Crystal & Functional & Remark & Result \\
\hline
Mo$_{3}$S$_{4}$/AlN(0001) contact & r2SCAN with HSE06 band edges & this method failed its lab check & electron injection barrier 2.50 eV; hole injection barrier 3.11 eV \\
InAs(110)/ZnSnAs$_{2}$(110) & r2SCAN+rVV10 with HSE06 band edges & not checked against measurements & valence band offset of InAs with respect to ZnSnAs$_{2}$ -0.03 eV; conduction band offset of InAs with respect to ZnSnAs$_{2}$ -0.38 eV \\
crystalline CrIr on amorphous HfO2 with 7 O/nm² between them & r²SCAN & a learned potential made the glass; this method failed its lab check & effective work function (EWF) 5.130 eV \\
Mg(10-10)/SrMg$_{2}$As$_{2}$(10-11) & r2SCAN+rVV10 & - & d$_{min}$ (film–substrate) 2.72 Å; interface dipole potential step ΔV 1.00 eV \\
P63/mmc AlTi4N3(0001) on I4/mmm Ba2ZrS4(001) & r2SCAN+rVV10 & this method failed a lab check: work of separation & work of interfacial separation 2.00 J m-2 \\
PtPb$_{4}$/AlGaAs$_{2}$(001) contact & r2SCAN with HSE06 band edges & this method failed its lab check & electron injection barrier 1.14 eV; hole injection barrier 0.60 eV \\
Fm-3m Ir(100) on Fm-3m Co(100) & r2SCAN+rVV10 & - & work of interfacial separation 5.10 J m-2; d$_{min}$ (film–substrate) 2.34 Å; junction contact potential 1.25 eV \\
Al(100) contact to AgIn$_{5}$Se$_{8}$(001) & r2SCAN+rVV10 with HSE06 band edges & this method failed a lab check: a barrier's change between two metals on one substrate & electron injection barrier -0.10 eV; hole injection barrier 1.28 eV \\